CrF4H4N in P42/mbc, no. 135 was studied in r2SCAN+U+rVV10, where its atomic volume equals 8.6 Å³ per atom.

Within r2SCAN, MgGa2Ge2 in P-3m1 is found to have an atomic volume of 20.0 Å³ per atom.